Computed values

Task: estimate the CHGNet 0.3.0 (machine-learned potential) result for CoNi$_3$Si$_8$ (space group Cmmm) (-2% uniaxial strain parallel to [001]).
Answer: ΔE vs. the undeformed cell 0.727 meV atom⁻¹ and axial stress under uniaxial loading (tensile positive) -0.902 GPa

Task: estimate the RPBE+D3 result for rock salt RbF ((110) plane strained biaxially by -3%).
Answer: ΔE vs. the undeformed cell 6.665 meV atom⁻¹ and direction-averaged in-plane stress σ$_{ip}$ (positive for tension) -1.267 GPa

Task: estimate the GFN1-xTB (tight binding) result for WS2 (space group P63/mmc) (+3% biaxial strain in the (0001) plane, other dimensions held).
Answer: ΔE vs. the undeformed cell 22.06 meV atom⁻¹ and direction-averaged in-plane stress σ$_{ip}$ (positive for tension) 6.507 GPa

Task: estimate the GGA-PBE result for LiInTe$_2$ (space group P3m1) ((0001) plane strained biaxially by +1.5%).
Answer: ΔE vs. the undeformed cell 2.972 meV atom⁻¹ and direction-averaged in-plane stress σ$_{ip}$ (positive for tension) 0.796 GPa